Computed values

crystal & symmetry & system & theory & remark & result \\
\hline
B3PN2 & Cmc21 & - & GGA-PBE & - & bulk elastic modulus 264 GPa \\
CdMg4SeTe4 & R-3m & neutral Li interstitial, 30-atom cell & r²SCAN & - & near-Fermi-level density of states (DOS, window half-width ≈ 0.4 eV) 0.063 states/eV per atom \\
Al4 As3 Ga1 Sb2 & R3m & (11$\bar{2}$0) facet, 4.2 Å film & GGA-PBEsol & - & surface energy σ 0.5 J/m^2 \\
Bi1 Lu2 Pt2 Sb1 & R3m & (11$\bar{2}$0) facet, 4.6 Å film & GGA-PBEsol & - & surface energy σ 1.2 J/m^2 \\
phi-AgIn$_{2}$ & I4/mcm & (101) facet, 4.3 Å film & PET-MAD-S 1.6 (machine-learned potential) & - & surface energy σ 0.6 J/m^2 \\
ordered Zr$_{0.25}$Ti$_{0.75}$O$_{2}$ & Pm & neutral missing oxygen atom ($\mathrm{v_{O}}$) (site 7 of 8), 24-atom cell & GGA-PBE & - & avg. 1NN radial relaxation around the defect (+ outward, − inward) -0.035 angstrom; maximum atomic displacement in the host lattice 0.164 angstrom \\
In3 S1 Se1 Te1 & Cm & atomically thin sheet, 2 layers & PBE+D3(BJ) & - & conduction-band effective mass 0.17 m0 \\
ZrSiO$_{4}$ (zirconium silicate) & I4$_{1}$/amd & - & MACE-MPA-0+D3(BJ) (machine-learned potential) & - & ω$_{max}$(Γ) of the simulation cell 957.5 cm-1 \\
β-manganese dioxide & - & (100) facet, 11.1 Å film & GGA-PBEsol & not the ground state & net magnetic moment μ 1.0 μ_B/atom \\
LiOH (lithium hydroxide) & P4/nmm & palladium at the lithium position ($\mathrm{Pd_{Li}}$), under -1% of biaxial strain in the (001) plane, 1 in 8 & HSE & - & calculated energy gap between occupied and unoccupied states 2.575 eV; total spin magnetic moment of the cell 1 μ_B; max. atomic spin moment m$_{s}$ 0.761 μ_B \\
Janus SnSSe & P3m1 & sheet, 2 layers & HSE & doubtful & EA 5.4 eV \\
In$_{2}$O$_{3}$ (indium oxide) & Pbcn & neutral missing oxygen atom ($\mathrm{v_{O}}$) (site 1 of 2), 40-atom cell, O-rich & r²SCAN+rVV10 & - & formation enthalpy 4.4 eV \\
L12 Fe$_{3}$Ni & Pm$\bar{3}$m & (111) facet, 10.0 Å film & GGA-PBE & - & calculated bandgap energy 0.0 eV \\
1H-CaAlSi & P-6m2 & (11-20) surface, 12.6 Å film & GGA-PBE & - & WF 4.1 eV \\
Ba3 In2 O6 & I4/mmm & (101) facet, 12.3 Å film & GGA-PBE & - & EA 3.1 eV \\
Al2Si2O7 & C2/c & (001) surface, 8.8 Å film & GGA-PBEsol & - & calculated direct band gap 4.805 eV \\
ordered GeS$_{0.5}$Te$_{0.5}$ & Cm & - & GGA-PBEsol & - & calculated direct band gap 0.691 eV \\
Ni1 Pt1 Si2 & Pmn2$_{1}$ & - & GGA-PBE & - & lattice parameter a 3.521 angstrom; length of lattice vector b 5.402 angstrom; c-axis lattice parameter 5.837 angstrom; mass per unit volume 9.271 g/cm³; mean nearest-neighbour (NN) spacing 2.367 angstrom; separation of the closest pair of atoms 2.362 angstrom \\
diamond (carbon) & - & (111) facet, 8.2 Å film, hydrogen-capped & rev-vdW-DF2 & - & ionization energy 4.0 eV \\
C1 N1 Zr2 & Pmmm & neutral nitrogen self-interstitial ($\mathrm{N_{i}}$), under +3% of biaxial strain in the (100) plane ({110} on the underlying cubic axes), 32-atom cell, from the pure elements & r²SCAN+SOC & doubtful: it includes the strain energy of another functional's geometry & formation enthalpy 2.1 eV \\
Pd1 Pt1 S2 & I4$_{1}$22 & - & LDA & - & atomic volume 18 Å3/atom \\
In5As4Sb & Cm & neutral O interstitial, 30-atom cell, from the pure elements & WC & doubtful: it includes the strain energy of another functional's geometry & formation enthalpy -0.7 eV \\
Cd3 Hg3 S3 Se1 Te2 & P31m & - & GGA-PBE & - & lattice parameter a 7.611 angstrom; c-axis lattice parameter 7.234 angstrom \\
Hf1 N3 Ti2 & P$\bar{3}$m1 & - & PET-MAD-S 1.6 (machine-learned potential) & - & Voigt–Reuss–Hill shear modulus 148.8 GPa; Young's modulus (Voigt–Reuss–Hill average) 368.8 GPa; C$_{11}$ 416.8 GPa; C$_{12}$ 122.3 GPa; C$_{13}$ 160.9 GPa; C$_{33}$ 400.6 GPa \\
HfZrSe4 & - & neutral Zr vacancy in a sheet, 24-atom cell, from the pure elements & GGA-PBEsol & doubtful: the cell's symmetry or starting geometry may have kept it from a lower structure & formation enthalpy 7.3 eV \\
Bi2 Sb4 Se2 Te7 & Cm & iodine at the tellurium position ($\mathrm{I_{Te}}$) (site 6 of 7), 7.14% I & AM05 & - & calculated largest spacing between adjacent energy levels near the Fermi level 0.344 eV; calculated energy gap between occupied and unoccupied states 0.000 eV \\
Al2 Ni1 Ru1 & P4mm & tin at the aluminum position ($\mathrm{Sn_{Al}}$) (site 4 of 6), 8.33% Sn & GGA-PBEsol & - & near-Fermi-level density of states (DOS, window half-width ≈ 0.4 eV) 0.436 states/eV per atom \\
Sn2SSe & Pmn21 & (100) surface, 4.1 Å film & LDA & - & EA 4.3 eV \\
BiSbSeTe2 & - & sheet & GGA-PBEsol & - & lattice parameter a 4.203 angstrom; length of lattice vector b 7.296 angstrom; distance between the outermost atomic planes 7.148 angstrom \\
N3 Ti2 Zr1 & P2/m & neutral missing titanium atom ($\mathrm{v_{Ti}}$) (site 3 of 3), 24-atom cell & GGA-PBEsol & - & near-Fermi-level density of states (DOS, window half-width ≈ 0.4 eV) 0.354 states/eV per atom \\
As1 Li1 Se2 & C2/m & neutral selenium-on-arsenic antisite defect ($\mathrm{Se_{As}}$), 32-atom cell, from the pure elements & r²SCAN & - & formation enthalpy 0.9 eV \\
zinc-blende CdTe & F-43m & neutral Cd interstitial, 32-atom cell, Cd-rich & PET-OMat-S (machine-learned potential) & - & formation enthalpy 1.4 eV \\